Simulation summary

scandium trialuminide (Al3Sc) (space group Pm-3m), vacancy-mediated Cr diffusion, substituting for Al, as a complex with a vacant Al site
functional: DFT-r2SCAN
Bader charge on Cr in the most stable configuration: -0.18 e
m_Cr, lowest-energy state: 3.51 μ_B
relaxation volume Ω_rel of the lowest-energy state: 1.1 Å3
d_min(Cr-Al) in the lowest-energy configuration: 2.82 angstrom
d_min(Cr-Sc) in the lowest-energy configuration: 2.89 angstrom

one chromium atom on a free-standing graphene sheet with a four-atom vacancy (a carbon atom and its three bonded neighbours removed), relaxed adsorption geometry
functional: r2SCAN+rVV10
Bader effective charge of Cr, positive for electron loss: 1.14 e
shortest Cr-C distance: 1.93 angstrom

Cr adatom on free-standing 1H-MoS2 monolayer with a MoS_3 vacancy cut from the upper face, one Mo removed with three of its S neighbours, adatom site after deposition from below
functional: r2SCAN+rVV10
Bader effective charge of Cr, positive for electron loss: 0.96 e
Hirshfeld-partitioned spin magnetization on Cr: 2.81 μ_B
total spin moment M_tot: 2 μ_B
shortest Cr-S distance: 2.26 angstrom
shortest Cr-Mo distance: 2.90 angstrom

one Cr atom on unsupported monolayer h-BN with a hole formed by removing one N and its three neighbours, its 6 rim atoms replaced with O, relaxed adsorption geometry
functional: r2SCAN+rVV10
Bader effective charge of Cr, positive for electron loss: 0.14 e
Hirshfeld-partitioned spin magnetization on Cr: 5.61 μ_B
total spin moment M_tot: 6 μ_B
shortest Cr-O distance: 2.97 angstrom
shortest Cr-B distance: 3.29 angstrom

clean (110) surface of NiAl, Cr atom (bonded to 6 C) of intact adsorbed Cr(CO)6, areal coverage of 1.08 per square nanometer
functional: r2SCAN on r2SCAN+rVV10 geometries
remark: at best metastable, as a reacted form is lower
net Bader charge of the chromium atom in the ground state: 1.19 e
q_Bader(Cr) with the core hole (hole charge included): 0.95 e
adsorbate Bader electron gain in the core-hole state (overstates charge transfer): 0.91